Relaxed structures from a DFT study of Ti on Ge's site in GeSi3 (P-4m2)

They can include metastable forms and reference structures, such as a clean host or a free molecule. Learned potentials proposed many of the starting structures, and made any amorphous part.

A periodic cell (Ge11Si36Ti, charge +1, atomic moments summing to 0.6 μB), relaxed in r2SCAN with forces of up to 0.12 eV/Å left:
48
Lattice="-3.8855 -7.7711 -5.4926 3.8855 -7.7711 5.4926 -7.7711 3.8855 5.4926" pbc="T T T"
Ti -3.876 -7.768 -5.361
Si -1.937 -9.737 -2.713
Si -5.855 -5.815 -2.713
Si -1.926 -5.802 -2.719
Si -1.949 -11.682 -1.38
Si -5.836 -7.776 -1.387
Si -1.941 -7.767 -1.402
Si -5.858 -3.873 -1.37
Si -1.956 -3.869 -1.371
Ge -3.88 -7.77 -0.014
Ge -7.808 -3.888 0.014
Ge -3.9 -3.888 0.012
Si -3.882 -9.71 1.389
Si -0.007 -9.712 1.397
Si -7.793 -5.842 1.41
Si -3.892 -5.837 1.408
Si -0.007 -5.843 1.403
Si -7.786 -1.933 1.405
Si -3.893 -1.947 1.412
Si -0.007 -13.442 1.515
Si -0.015 -2.098 1.514
Si -5.824 -9.709 2.711
Si -1.948 -9.726 2.736
Si -5.839 -5.834 2.734
Si -1.948 -5.831 2.743
Si -5.84 -1.945 2.735
Si -1.977 -1.97 2.784
Si -5.818 -11.666 4.016
Si 1.929 -7.784 4.036
Si -5.824 -7.78 4.069
Si -1.939 -7.785 4.08
Si -5.833 -3.892 4.081
Si -1.97 -3.913 4.125
Si -5.83 -0.005 4.077
Ge -7.764 -7.759 5.461
Ge -3.884 -7.781 5.467
Ge 0.011 -7.781 5.479
Ge -7.77 -3.887 5.481
Ge -3.911 -3.906 5.503
Ge -0.01 -3.898 5.496
Ge -7.772 -0.017 5.465
Ge -3.901 -0.007 5.487
Si -3.901 -5.86 6.889
Si 0.003 -5.846 6.895
Si -3.895 -1.947 6.889
Si -5.841 -5.856 8.217
Si -1.945 -5.852 8.204
Si -5.837 -1.934 8.219

A periodic cell (Ge11Si36Ti, atomic moments summing to 1.4 μB), relaxed in r2SCAN:
48
Lattice="-3.8855 -7.7711 -5.4926 3.8855 -7.7711 5.4926 -7.7711 3.8855 5.4926" pbc="T T T"
Ti -3.899 -7.713 -5.332
Si -1.947 -9.725 -2.69
Si -5.868 -5.793 -2.679
Si -1.925 -5.769 -2.682
Si -1.971 -11.685 -1.385
Si -5.847 -7.761 -1.368
Si -1.934 -7.75 -1.391
Si -1.965 -3.824 -1.361
Si -5.877 -3.847 -1.34
Ge -0.004 -7.754 0.016
Ge -3.878 -7.747 -0.006
Ge -7.836 -3.867 0.033
Ge -3.908 -3.867 0.029
Si -3.888 -9.688 1.385
Si -0.022 -9.718 1.399
Si -7.802 -5.82 1.428
Si -3.902 -5.819 1.418
Si -0.026 -5.799 1.402
Si -7.795 -1.912 1.421
Si -3.891 -1.924 1.426
Si -0.023 -2.062 1.537
Si -0.008 -13.391 1.58
Si -5.822 -9.704 2.713
Si -1.961 -9.712 2.749
Si 1.915 -9.713 2.719
Si 1.909 -5.82 2.721
Si -5.848 -5.819 2.757
Si -1.959 -5.816 2.762
Si -1.977 -1.963 2.814
Si -5.844 -1.927 2.752
Si -5.843 -11.641 4.041
Si 1.937 -7.77 4.04
Si -5.836 -7.777 4.076
Si -1.943 -7.771 4.1
Si -5.839 -3.874 4.099
Si -1.981 -3.904 4.147
Si -5.838 0.025 4.079
Ge -7.787 -7.767 5.46
Ge -3.897 -7.765 5.482
Ge 0.024 -7.773 5.477
Ge -3.919 -3.89 5.53
Ge -0.017 -3.886 5.513
Ge -7.78 0.032 5.474
Ge -3.915 0.018 5.505
Si -3.9 -5.844 6.905
Si 0.005 -5.842 6.895
Si -3.905 -1.925 6.899
Si -1.933 -5.815 8.217

A periodic cell (Ge23Si72Ti), relaxed in r2SCAN:
96
Lattice="7.7711 0 -10.9852 3.8855 11.6566 -5.4926 7.7711 3.8855 10.9852" pbc="T T T"
Si 11.651 10.649 -15.218
Si 9.806 9.872 -13.819
Si 9.777 7.846 -12.487
Si 9.669 11.678 -12.328
Si 13.641 11.682 -12.33
Ge 7.827 7.703 -11.066
Ge 11.654 7.789 -11.008
Ge 11.655 11.667 -10.979
Ge 7.78 3.612 -10.943
Si 7.794 5.702 -9.644
Si 11.651 5.841 -9.601
Si 7.82 9.66 -9.632
Si 11.658 9.724 -9.582
Si 15.492 13.621 -9.614
Si 7.768 1.56 -9.465
Si 9.704 5.828 -8.262
Si 5.895 9.683 -8.305
Si 5.819 1.934 -8.195
Si 9.708 1.941 -8.19
Si 9.72 9.715 -8.23
Si 13.604 9.714 -8.243
Si 5.836 3.895 -6.902
Si 9.707 3.908 -6.9
Si 5.81 7.732 -6.921
Si 9.686 7.768 -6.899
Si 13.591 7.773 -6.899
Si 9.693 11.673 -6.891
Si 13.602 11.66 -6.893
Si 5.704 11.65 -6.848
Ge 7.771 3.899 -5.495
Ge 11.652 3.908 -5.513
Ge 7.742 7.796 -5.493
Ge 11.644 7.761 -5.501
Ge 11.652 11.649 -5.494
Ge 7.72 11.663 -5.524
Ge 15.553 11.673 -5.494
Ge 3.859 7.776 -5.396
Si 3.873 1.942 -4.073
Si 7.762 1.958 -4.089
Si 3.866 5.785 -4.074
Si 7.753 5.848 -4.098
Si 11.656 5.828 -4.088
Si 11.658 9.705 -4.086
Si 15.541 9.721 -4.095
Si 7.735 9.753 -4.087
Si 11.658 13.607 -4.1
Si 15.578 13.632 -4.09
Si 9.704 5.832 -2.765
Si 13.598 5.762 -2.751
Si 9.699 9.714 -2.765
Si 5.733 9.873 -2.834
Si 13.615 13.585 -2.771
Si 5.823 1.957 -2.745
Si 9.698 1.955 -2.735
Si 5.815 5.86 -2.748
Si 13.609 9.669 -2.738
Si 17.465 9.709 -2.732
Si 5.768 7.874 -1.492
Si 1.926 3.844 -1.389
Si 5.818 3.908 -1.4
Si 9.732 3.908 -1.404
Si 13.624 7.702 -1.393
Si 9.709 7.776 -1.42
Si 13.618 11.642 -1.424
Si 9.714 11.662 -1.413
Si 13.739 3.869 -1.332
Ge 7.732 7.798 -0.071
Ge 3.874 3.88 0.002
Ge 7.776 3.894 -0.014
Ge 11.709 3.886 -0.033
Ge 11.657 7.74 -0.02
Ge 7.803 11.648 0.029
Ge 11.669 11.632 -0.023
Si 3.856 1.939 1.409
Si 11.672 5.817 1.407
Si 7.751 5.857 1.367
Si 7.775 9.698 1.4
Si 11.669 9.692 1.377
Si 11.653 13.588 1.373
Si 5.82 1.942 2.725
Si 5.822 5.836 2.727
Si 9.706 5.825 2.713
Si 9.728 9.673 2.715
Si 13.62 9.7 2.698
Si 9.65 13.585 2.689
Si 9.707 11.618 4.049
Si 5.822 3.888 4.072
Si 9.701 3.877 4.069
Si 9.705 7.753 4.084
Ti 11.667 13.778 4.323
Ge 7.765 3.891 5.475
Ge 11.617 3.882 5.516
Ge 7.764 7.771 5.486
Ge 11.654 7.752 5.467
Si 7.764 5.831 6.89
Si 9.702 5.794 8.235

A periodic cell (Ge11Si36Ti, charge -1, atomic moments summing to 0.6 μB), relaxed in r2SCAN:
48
Lattice="-3.8855 -7.7711 -5.4926 3.8855 -7.7711 5.4926 -7.7711 3.8855 5.4926" pbc="T T T"
Si -1.977 -9.681 -2.707
Si -5.88 -5.76 -2.714
Si -1.97 -5.741 -2.707
Si -1.985 -11.631 -1.397
Si -5.876 -7.722 -1.4
Si -1.976 -7.71 -1.409
Si -5.872 -3.828 -1.375
Si -1.972 -3.811 -1.379
Ge -0.056 -11.636 0.01
Ge -7.819 -7.725 0.008
Ge -3.919 -7.715 -0.01
Ge -0.052 -7.722 0.009
Ge -7.804 -3.828 0.023
Ge -3.919 -3.832 0.021
Ge -0.038 -3.809 0.014
Si -3.922 -9.657 1.38
Si -0.058 -9.678 1.372
Si -7.827 -5.783 1.409
Si -3.934 -5.785 1.406
Si -0.059 -5.772 1.375
Si -7.824 -1.883 1.413
Si -3.929 -1.889 1.411
Si -0.035 -13.51 1.495
Si -0.04 -1.926 1.483
Si -5.852 -9.656 2.726
Si -1.988 -9.674 2.745
Si 1.866 -9.694 2.722
Si 1.866 -5.769 2.724
Si -5.883 -5.784 2.755
Si -1.989 -5.785 2.751
Si -5.875 -1.886 2.755
Si -1.996 -1.915 2.78
Si -5.795 -11.611 4.022
Si 1.814 -7.735 4
Si -5.891 -7.733 4.085
Si -2.009 -7.734 4.085
Si -2.012 -3.853 4.109
Si -5.878 -3.837 4.093
Si -5.873 0.059 4.087
Ge -3.949 -7.728 5.489
Ge -0.065 -7.733 5.478
Ti 3.83 -7.711 5.479
Ge -3.943 -3.85 5.519
Ge -0.048 -3.847 5.496
Si -3.943 -5.799 6.901
Si -0.033 -5.799 6.883
Si -3.937 -1.895 6.901
Si -1.969 -5.792 8.216

A periodic cell (Ge11Si36Ti, charge -1, atomic moments summing to 1.9 μB), relaxed in r2SCAN:
48
Lattice="-3.8855 -7.7711 -5.4926 3.8855 -7.7711 5.4926 -7.7711 3.8855 5.4926" pbc="T T T"
Si -1.975 -9.696 -2.705
Si -5.9 -5.761 -2.696
Si -1.948 -5.743 -2.697
Si -1.996 -11.655 -1.406
Si -5.879 -7.724 -1.386
Si -1.971 -7.722 -1.411
Si -5.883 -3.815 -1.359
Si -1.982 -3.795 -1.38
Ge -0.053 -11.648 -0.029
Ge -3.911 -7.713 -0.014
Ge -0.047 -7.725 0.003
Ge -7.84 -3.831 0.004
Ge -3.921 -3.828 0.022
Ge -0.043 -3.793 -0.007
Ti -0.072 -15.441 0.071
Si -3.92 -9.654 1.374
Si -0.056 -9.696 1.371
Si -7.832 -5.78 1.406
Si -3.932 -5.783 1.407
Si -0.057 -5.763 1.37
Si -7.82 -1.884 1.402
Si -3.922 -1.882 1.413
Si -0.046 -1.956 1.517
Si -0.036 -13.412 1.569
Si -5.849 -9.673 2.71
Si -1.987 -9.675 2.739
Si 1.869 -9.691 2.703
Si -5.884 -5.784 2.746
Si -1.984 -5.782 2.747
Si 1.864 -5.789 2.707
Si -5.875 -1.886 2.747
Si -2 -1.922 2.795
Si -5.86 -11.606 4.038
Si 1.864 -7.746 4
Si -5.881 -7.743 4.064
Si -1.993 -7.734 4.086
Si -2.009 -3.865 4.124
Si -5.875 -3.838 4.088
Si -5.874 0.064 4.077
Ge -3.944 -7.731 5.474
Ge -0.029 -7.739 5.455
Ge -3.946 -3.857 5.517
Ge -0.043 -3.852 5.499
Ge -3.941 0.047 5.5
Si -3.937 -5.809 6.895
Si -0.035 -5.811 6.877
Si -3.939 -1.897 6.894
Si -1.964 -5.779 8.212

A periodic cell (Ge23Si72Ti, charge -1, atomic moments summing to 0.6 μB), relaxed in r2SCAN:
96
Lattice="7.7711 0 -10.9852 3.8855 11.6566 -5.4926 7.7711 3.8855 10.9852" pbc="T T T"
Si 11.656 10.609 -15.239
Si 9.813 9.853 -13.821
Si 9.772 7.833 -12.493
Si 9.668 11.667 -12.335
Si 13.64 11.67 -12.335
Ge 7.829 7.691 -11.068
Ge 11.653 7.786 -11.013
Ge 11.655 11.661 -10.983
Ge 7.781 3.606 -10.941
Si 7.786 5.697 -9.645
Si 11.647 5.839 -9.603
Si 7.824 9.635 -9.625
Si 11.661 9.721 -9.582
Si 15.52 13.604 -9.607
Si 7.762 1.537 -9.494
Si 9.698 5.822 -8.263
Si 5.899 9.693 -8.326
Si 5.827 1.925 -8.202
Si 9.696 1.929 -8.2
Si 9.726 9.709 -8.231
Si 13.607 9.71 -8.242
Si 5.837 3.892 -6.913
Si 9.707 3.897 -6.904
Si 5.797 7.746 -6.915
Si 9.685 7.764 -6.897
Si 13.594 7.77 -6.896
Si 9.695 11.666 -6.888
Si 13.608 11.658 -6.891
Si 5.707 11.627 -6.848
Ge 7.769 3.896 -5.497
Ge 11.649 3.894 -5.51
Ge 7.735 7.796 -5.496
Ge 11.642 7.753 -5.5
Ge 11.657 11.645 -5.494
Ge 7.72 11.662 -5.525
Ge 15.553 11.672 -5.482
Ge 3.86 7.763 -5.375
Si 3.873 1.926 -4.077
Si 7.764 1.953 -4.09
Si 3.876 5.765 -4.089
Si 7.756 5.847 -4.098
Si 11.66 5.821 -4.087
Si 11.661 9.699 -4.085
Si 15.541 9.722 -4.084
Si 7.733 9.751 -4.086
Si 11.659 13.603 -4.095
Si 15.577 13.631 -4.081
Si 9.706 5.824 -2.763
Si 9.699 9.71 -2.766
Si 5.727 9.862 -2.836
Si 13.614 13.587 -2.764
Si 5.825 1.949 -2.746
Si 9.709 1.947 -2.743
Si 1.937 5.809 -2.737
Si 5.815 5.85 -2.749
Si 13.594 5.756 -2.742
Si 13.61 9.671 -2.73
Si 5.774 7.866 -1.492
Si 1.925 3.832 -1.395
Si 5.819 3.9 -1.399
Si 9.738 3.897 -1.401
Si 13.622 7.701 -1.393
Si 9.713 7.772 -1.419
Si 13.612 11.643 -1.415
Si 9.715 11.655 -1.41
Si 13.747 3.884 -1.315
Ge 7.735 7.791 -0.067
Ge 3.872 3.873 0.001
Ge 7.778 3.885 -0.015
Ge 11.713 3.885 -0.03
Ge 11.658 7.741 -0.011
Ge 7.797 11.642 0.026
Ge 11.663 11.644 -0.01
Ge 15.508 15.517 0.029
Si 3.857 1.934 1.412
Si 7.752 5.849 1.369
Si 11.668 5.812 1.413
Si 7.779 9.694 1.401
Si 11.663 9.698 1.385
Si 11.659 13.605 1.383
Si 5.819 1.938 2.731
Si 5.819 5.832 2.726
Si 9.705 5.826 2.721
Si 9.724 9.691 2.73
Si 13.618 9.713 2.704
Si 9.648 13.624 2.73
Si 5.822 3.887 4.075
Si 9.7 3.878 4.078
Si 9.703 7.758 4.085
Si 9.705 11.63 4.072
Ti 11.693 13.752 4.31
Ge 7.761 3.894 5.481
Ge 11.66 7.731 5.462
Ge 7.766 7.769 5.496
Si 7.765 5.828 6.9
Si 9.711 5.774 8.239

A periodic cell (Ge11Si36Ti, charge -2, atomic moments summing to 1.1 μB), relaxed in r2SCAN:
48
Lattice="-3.8855 -7.7711 -5.4926 3.8855 -7.7711 5.4926 -7.7711 3.8855 5.4926" pbc="T T T"
Si -1.921 -9.77 -2.695
Si -5.81 -5.821 -2.699
Si -1.908 -5.797 -2.69
Si -1.908 -11.722 -1.403
Si -5.813 -7.79 -1.402
Si -1.906 -7.784 -1.42
Si -5.833 -3.894 -1.359
Si -1.904 -3.867 -1.378
Ge -3.847 -7.781 -0.02
Ge 0.005 -7.791 0.011
Ge -7.786 -3.895 0.018
Ge -3.856 -3.899 0.019
Si 0.004 -9.77 1.35
Si -3.853 -9.722 1.366
Si -7.777 -5.852 1.41
Si -3.868 -5.856 1.406
Si 0.004 -5.823 1.353
Si -7.776 -1.953 1.411
Si -3.855 -1.957 1.412
Si 0.035 -13.592 1.517
Si 0.027 -1.968 1.494
Si -1.92 -9.75 2.74
Si -5.783 -9.741 2.703
Si -1.917 -5.854 2.749
Si -5.816 -1.956 2.747
Si -5.824 -5.864 2.75
Si -1.923 -1.993 2.792
Si -5.777 -11.687 4.006
Si 1.909 -7.814 3.967
Si -5.827 -7.821 4.07
Si -1.924 -7.809 4.08
Si -5.822 -3.911 4.086
Si -1.949 -3.929 4.118
Si -5.813 -0.007 4.076
Ge -7.756 -7.857 5.504
Ge -3.877 -7.803 5.472
Ge 0.041 -7.811 5.458
Ti 3.88 -7.771 5.491
Ge -3.887 -3.934 5.517
Ge 0.03 -3.924 5.494
Ge -7.745 0.042 5.511
Ge -3.87 -0.022 5.495
Si -3.878 -5.884 6.895
Si 0.048 -5.883 6.873
Si -3.879 -1.967 6.888
Si -5.85 -5.884 8.194
Si -1.89 -5.864 8.197
Si -5.851 -1.963 8.196

A periodic cell (Ge23Si72Ti, charge -2, atomic moments summing to 0.9 μB), relaxed in r2SCAN:
96
Lattice="7.7711 0 -10.9852 3.8855 11.6566 -5.4926 7.7711 3.8855 10.9852" pbc="T T T"
Si 11.65 10.585 -15.246
Si 9.809 9.837 -13.824
Si 9.762 7.837 -12.49
Si 9.671 11.66 -12.347
Si 13.627 11.668 -12.349
Ge 7.823 7.687 -11.06
Ge 11.653 7.787 -11.016
Ge 11.649 11.663 -10.982
Ge 7.764 3.612 -10.943
Si 7.785 5.703 -9.639
Si 11.645 5.843 -9.6
Si 7.804 9.629 -9.623
Si 11.655 9.721 -9.579
Si 15.495 13.6 -9.601
Si 7.765 1.523 -9.51
Si 9.697 5.821 -8.259
Si 5.903 9.716 -8.285
Si 5.838 1.925 -8.204
Si 9.692 1.929 -8.206
Si 9.713 9.704 -8.234
Si 13.601 9.708 -8.239
Si 5.828 3.892 -6.914
Si 9.704 3.892 -6.907
Si 5.807 7.737 -6.908
Si 9.68 7.765 -6.898
Si 13.588 7.768 -6.9
Si 5.706 11.646 -6.852
Si 9.691 11.663 -6.895
Si 13.605 11.655 -6.887
Ge 7.762 3.894 -5.497
Ge 11.646 3.891 -5.51
Ge 11.638 7.75 -5.496
Ge 7.737 7.789 -5.484
Ge 11.649 11.643 -5.496
Ge 7.717 11.662 -5.524
Ge 15.559 11.661 -5.484
Ge 3.87 7.751 -5.372
Si 3.869 1.923 -4.079
Si 7.76 1.954 -4.082
Si 3.865 5.772 -4.075
Si 7.759 5.839 -4.086
Si 11.659 5.819 -4.08
Si 11.653 9.7 -4.083
Si 15.54 9.707 -4.087
Si 7.737 9.751 -4.079
Si 11.658 13.598 -4.091
Si 15.572 13.626 -4.085
Si 9.707 5.827 -2.753
Si 9.698 9.711 -2.757
Si 5.726 9.845 -2.838
Si 9.707 13.591 -2.756
Si 13.615 13.585 -2.763
Si 5.816 1.945 -2.748
Si 9.697 1.945 -2.73
Si 5.815 5.842 -2.746
Si 13.597 5.751 -2.742
Si 13.603 9.668 -2.738
Si 17.47 9.695 -2.728
Si 5.78 7.861 -1.496
Si 1.916 3.839 -1.391
Si 5.814 3.894 -1.401
Si 9.73 3.901 -1.4
Si 13.615 7.704 -1.404
Si 9.709 7.775 -1.411
Si 13.611 11.638 -1.422
Si 9.723 11.657 -1.405
Si 13.747 3.869 -1.32
Ge 7.729 7.784 -0.059
Ge 3.868 3.87 0.005
Ge 7.771 3.881 -0.012
Ge 11.71 3.887 -0.03
Ge 11.662 7.745 -0.01
Ge 7.79 11.642 0.016
Ge 11.672 11.649 -0.002
Ge 15.509 15.51 0.024
Si 3.861 1.931 1.419
Si 7.758 5.842 1.377
Si 11.675 5.817 1.414
Si 7.772 9.697 1.401
Si 11.661 9.7 1.39
Si 11.651 13.618 1.388
Si 5.82 5.829 2.726
Si 9.708 5.819 2.721
Si 9.719 9.695 2.729
Si 13.615 9.707 2.705
Si 9.642 13.606 2.698
Si 5.821 3.887 4.072
Si 9.704 3.879 4.073
Si 9.713 7.759 4.077
Si 9.719 11.636 4.07
Ti 11.658 13.748 4.298
Ge 7.765 3.896 5.476
Ge 11.659 7.738 5.473
Ge 7.769 7.76 5.483
Si 7.767 5.827 6.901
Si 9.709 5.781 8.242

A periodic cell (Ge23Si72Ti, charge -2, atomic moments summing to 1 μB), relaxed in r2SCAN:
96
Lattice="7.7711 0 -10.9852 3.8855 11.6566 -5.4926 7.7711 3.8855 10.9852" pbc="T T T"
Si 9.723 9.69 -13.709
Si 9.7 7.76 -12.378
Si 13.589 11.65 -12.405
Si 9.713 11.659 -12.389
Ge 7.776 3.897 -10.983
Ge 7.775 7.764 -10.991
Ge 11.653 7.767 -10.982
Ge 11.657 11.655 -10.988
Si 7.77 5.842 -9.579
Si 11.656 5.828 -9.573
Si 7.774 9.707 -9.605
Si 11.655 9.721 -9.575
Si 15.537 13.58 -9.598
Si 7.774 2.018 -9.492
Si 5.855 9.706 -8.265
Si 5.827 1.967 -8.2
Si 9.72 1.97 -8.202
Si 5.834 5.831 -8.236
Si 9.713 5.825 -8.236
Si 9.705 9.717 -8.249
Si 13.603 9.711 -8.241
Si 13.604 13.597 -8.237
Si 5.879 11.648 -6.96
Si 5.813 3.907 -6.878
Si 9.738 3.904 -6.865
Si 5.827 7.781 -6.901
Si 9.698 7.783 -6.909
Si 13.604 7.776 -6.896
Si 9.723 11.661 -6.893
Si 13.614 11.657 -6.893
Ge 3.89 -0.001 -5.497
Ge 3.888 3.897 -5.483
Ge 7.771 3.887 -5.488
Ge 11.67 3.899 -5.468
Ge 3.888 7.763 -5.488
Ge 7.764 7.773 -5.493
Ge 11.642 7.784 -5.518
Ge 7.772 11.65 -5.496
Ge 11.669 11.662 -5.5
Ge 15.559 11.657 -5.493
Si 7.771 1.945 -4.078
Si 3.893 1.96 -4.105
Si 3.883 5.826 -4.08
Si 7.774 5.837 -4.076
Si 11.655 5.868 -4.095
Si 7.758 9.716 -4.077
Si 11.657 9.721 -4.091
Si 15.551 9.719 -4.084
Si 11.659 13.604 -4.08
Si 15.559 13.601 -4.077
Si 3.886 9.677 -4.047
Si 1.969 1.938 -2.769
Si 13.582 5.832 -2.769
Si 9.709 9.706 -2.753
Si 13.604 9.7 -2.752
Si 5.825 1.942 -2.744
Si 1.949 5.821 -2.741
Si 5.829 5.829 -2.739
Si 9.719 5.83 -2.741
Si 5.82 9.681 -2.73
Si 9.71 13.595 -2.748
Si 13.609 13.592 -2.75
Si 13.531 3.88 -1.481
Si 1.937 3.878 -1.412
Si 5.814 3.889 -1.399
Si 9.702 3.89 -1.396
Si 5.845 7.767 -1.376
Si 9.722 7.775 -1.395
Si 13.61 7.765 -1.406
Si 13.601 11.649 -1.41
Si 9.713 11.652 -1.408
Ge 3.871 3.877 0.002
Ge 7.758 3.884 -0.003
Ge 11.653 3.88 -0.001
Ti 15.531 3.922 -0.011
Ge 7.786 7.756 0.018
Ge 11.67 7.761 0.002
Ge 7.753 11.644 -0.025
Ge 11.658 11.655 -0.003
Si 3.874 1.943 1.415
Si 7.782 5.822 1.422
Si 11.674 5.828 1.417
Si 7.777 9.718 1.406
Si 11.662 9.714 1.409
Si 11.66 13.602 1.409
Si 5.83 5.824 2.749
Si 9.717 9.713 2.746
Si 9.692 13.583 2.716
Si 9.729 5.822 2.75
Si 5.831 3.886 4.094
Si 9.72 3.885 4.087
Si 9.719 7.776 4.091
Si 9.725 11.662 4.084
Ge 7.778 3.881 5.491
Ge 7.776 7.763 5.496
Si 7.776 5.827 6.905

A periodic cell (Ge11Si36Ti, charge -3, atomic moments summing to 0.9 μB), relaxed in r2SCAN:
48
Lattice="-3.8855 -7.7711 -5.4926 3.8855 -7.7711 5.4926 -7.7711 3.8855 5.4926" pbc="T T T"
Si -1.932 -9.743 -2.688
Si -5.824 -5.8 -2.692
Si -1.92 -5.772 -2.684
Si -1.922 -11.703 -1.412
Si -5.823 -7.763 -1.402
Si -1.924 -7.758 -1.426
Si -5.847 -3.866 -1.364
Si -1.916 -3.835 -1.387
Ge 0.005 -11.746 0.013
Ge -7.764 -7.763 0.007
Ge -3.86 -7.75 -0.015
Ge -0.022 -7.767 0.016
Ge -7.804 -3.87 0.017
Ge -3.866 -3.87 0.024
Si -0.021 -9.757 1.33
Si -0.019 -5.79 1.336
Si -3.867 -9.693 1.359
Si -7.791 -5.824 1.41
Si -3.887 -5.833 1.408
Si -7.787 -1.931 1.413
Si -3.867 -1.928 1.417
Si 0.019 -13.616 1.519
Si 0.015 -1.895 1.494
Si 1.896 -9.756 2.683
Si -5.797 -9.715 2.702
Si -1.935 -9.723 2.742
Si 1.895 -5.815 2.692
Si -5.841 -5.845 2.759
Si -1.931 -5.834 2.752
Si -1.932 -1.963 2.801
Si -5.829 -1.925 2.756
Si 1.873 -7.793 3.925
Si -5.796 -11.663 3.997
Si -5.834 -7.802 4.065
Si -1.929 -7.787 4.074
Si -5.853 -3.885 4.082
Si -1.969 -3.908 4.11
Si -5.821 0.023 4.074
Ti 3.84 -7.747 5.449
Ge -3.883 -7.784 5.473
Ge 0.034 -7.792 5.46
Ge -3.911 -3.909 5.514
Ge 0.015 -3.902 5.492
Ge -7.754 0.092 5.514
Si -3.893 -5.858 6.888
Si 0.036 -5.863 6.868
Si -3.896 -1.943 6.882
Si -1.903 -5.84 8.196

A periodic cell (Ge11Si36Ti, charge -4, atomic moments summing to 1.1 μB), relaxed in r2SCAN with forces of up to 0.13 eV/Å left:
48
Lattice="-3.8855 -7.7711 -5.4926 3.8855 -7.7711 5.4926 -7.7711 3.8855 5.4926" pbc="T T T"
Si -1.929 -9.741 -2.688
Si -5.809 -5.793 -2.694
Si -1.914 -5.777 -2.682
Si -1.916 -11.709 -1.429
Si -5.829 -7.764 -1.413
Si -1.923 -7.762 -1.423
Si -5.837 -3.864 -1.364
Si -1.921 -3.826 -1.407
Ge 0.004 -11.765 0.008
Ge -3.854 -11.673 0
Ge -7.761 -7.763 0.008
Ge -3.866 -7.756 -0.008
Ge -0.013 -7.777 0.023
Ge -7.78 -3.867 0.033
Ge -3.86 -3.868 0.03
Ge 0.008 -3.783 0.014
Si -0.038 -9.778 1.327
Si -0.03 -5.78 1.323
Si -3.869 -9.704 1.367
Si -7.787 -5.831 1.417
Si -3.884 -5.828 1.415
Si -7.778 -1.926 1.424
Si -3.861 -1.933 1.431
Si 0.03 -13.647 1.51
Si 0.022 -1.878 1.49
Si -5.793 -9.728 2.721
Si -1.933 -9.732 2.749
Si -5.833 -5.838 2.759
Si -1.924 -5.83 2.754
Si -1.917 -1.97 2.804
Si -5.819 -1.928 2.761
Si 1.821 -7.785 3.853
Si -5.818 -11.659 4.059
Si -5.835 -7.799 4.057
Si -1.934 -7.785 4.077
Si -5.839 -3.884 4.078
Si -1.952 -3.915 4.103
Si -5.824 0.027 4.071
Ti 3.748 -7.755 5.42
Ge -3.885 -7.779 5.482
Ge 0.037 -7.791 5.477
Ge -3.892 -3.905 5.514
Si 0.036 -5.852 6.879
Si -3.891 -5.849 6.898
Si -3.89 -1.937 6.89
Si -5.882 -5.875 8.155
Si -1.903 -5.817 8.217
Si -5.88 -1.916 8.157

A periodic cell (Ge23Si72Ti), relaxed in r2SCAN:
96
Lattice="7.7711 0 -10.9852 3.8855 11.6566 -5.4926 7.7711 3.8855 10.9852" pbc="T T T"
Si 9.715 5.831 -13.725
Si 9.7 9.7 -13.702
Si 9.707 7.761 -12.368
Si 9.714 11.657 -12.379
Si 13.594 11.651 -12.384
Ti 7.772 0.008 -10.978
Ge 7.773 3.905 -10.986
Ge 7.769 7.763 -10.981
Ge 11.66 7.772 -10.977
Ge 11.655 11.656 -10.976
Si 7.772 5.835 -9.571
Si 11.657 5.83 -9.575
Si 7.778 9.706 -9.594
Si 11.657 9.714 -9.574
Si 15.535 13.586 -9.595
Si 7.776 2.025 -9.499
Si 5.842 9.699 -8.258
Si 5.814 1.958 -8.208
Si 9.734 1.958 -8.205
Si 5.83 5.828 -8.232
Si 9.716 5.827 -8.229
Si 9.71 9.721 -8.237
Si 13.603 9.718 -8.236
Si 5.905 11.658 -6.963
Si 5.824 3.898 -6.878
Si 9.733 3.895 -6.868
Si 5.832 7.772 -6.893
Si 9.707 7.777 -6.9
Si 13.6 7.774 -6.898
Si 9.731 11.66 -6.888
Si 13.607 11.659 -6.891
Ge 3.888 0.003 -5.484
Ge 3.886 3.898 -5.489
Ge 7.775 3.885 -5.485
Ge 11.673 3.896 -5.471
Ge 3.886 7.757 -5.494
Ge 7.771 7.769 -5.487
Ge 11.65 7.783 -5.506
Ge 7.791 11.657 -5.481
Ge 11.67 11.657 -5.483
Ge 15.547 11.653 -5.486
Si 7.772 1.943 -4.081
Si 3.896 1.958 -4.1
Si 3.886 5.825 -4.08
Si 7.773 5.826 -4.083
Si 11.653 5.853 -4.096
Si 7.771 9.709 -4.083
Si 11.66 9.711 -4.087
Si 15.544 9.709 -4.085
Si 11.658 13.6 -4.083
Si 15.546 13.595 -4.085
Si 3.887 9.641 -4.014
Si 1.959 1.96 -2.765
Si 13.592 5.85 -2.766
Si 5.827 1.946 -2.74
Si 9.718 1.944 -2.742
Si 5.831 5.835 -2.737
Si 9.717 5.832 -2.741
Si 5.843 9.696 -2.719
Si 9.716 9.713 -2.744
Si 13.602 9.715 -2.742
Si 13.603 13.602 -2.743
Si 13.525 3.889 -1.473
Si 1.946 3.887 -1.401
Si 5.826 3.889 -1.4
Si 9.701 3.888 -1.397
Si 5.848 7.763 -1.374
Si 9.72 7.772 -1.396
Si 13.6 7.773 -1.4
Si 9.711 11.655 -1.404
Si 13.601 11.658 -1.402
Ge 3.885 3.889 0.005
Ge 7.763 3.885 0.009
Ge 11.64 3.887 0.01
Ge 7.788 7.762 0.023
Ge 11.662 7.774 0.007
Ge 7.764 11.647 -0.006
Ge 11.656 11.654 -0.003
Si 3.885 1.948 1.408
Si 7.778 5.82 1.419
Si 11.66 5.832 1.41
Si 7.776 9.713 1.409
Si 11.66 9.717 1.408
Si 11.659 13.594 1.399
Si 5.828 1.944 2.75
Si 9.703 13.586 2.723
Si 5.83 5.828 2.752
Si 9.721 5.826 2.756
Si 9.718 9.718 2.752
Si 5.833 3.886 4.095
Si 9.72 3.885 4.096
Si 9.716 7.774 4.091
Si 9.714 11.661 4.091
Ge 7.776 3.885 5.496
Ge 7.772 7.771 5.491
Si 7.776 5.83 6.894
